Li₂BaZnAs₂ in P2₁/c, no. 14 by the Wannier-Mott model (on r2SCAN's masses and permittivity) → Wannier-Mott exciton radius 30.5 Å, exciton binding energy Eb (Wannier–Mott model) 0.024 eV
Li₅AgAs₂ in P4̄m2, no. 115 by the Wannier-Mott model (on r2SCAN's masses and permittivity) → Wannier-Mott exciton radius 47.3 Å, exciton binding energy Eb (Wannier–Mott model) 0.015 eV
Cu₃HgTeI₃ in C222₁, no. 20 by the Wannier-Mott model (on r2SCAN's masses and permittivity) → Wannier-Mott exciton radius 31.0 Å, exciton binding energy Eb (Wannier–Mott model) 0.032 eV
Na3SbS3 in R3m by the Wannier-Mott model (on r2SCAN's masses and permittivity) → Wannier-Mott exciton radius 23.0 Å, exciton binding energy Eb (Wannier–Mott model) 0.054 eV
Cd3AsCl3 in P-3m1 by the Wannier-Mott model (on r2SCAN's masses and permittivity) → Wannier-Mott exciton radius 10.4 Å, exciton binding energy Eb (Wannier–Mott model) 0.149 eV
Li₂C₂ (dilithium acetylide) in Immm, no. 71 by the Wannier-Mott model (on r2SCAN's masses and permittivity) → Wannier-Mott exciton radius 3.7 Å, exciton binding energy Eb (Wannier–Mott model) 0.632 eV
tetragonal BiOCl in P4/nmm by the Wannier-Mott model (on r2SCAN's masses and permittivity) → Wannier-Mott exciton radius 9.1 Å, exciton binding energy Eb (Wannier–Mott model) 0.143 eV
HgCdGeTe₄ in I4̄, no. 82 by the Wannier-Mott model (on r2SCAN's masses and permittivity) → Wannier-Mott exciton radius 91.9 Å, exciton binding energy Eb (Wannier–Mott model) 0.007 eV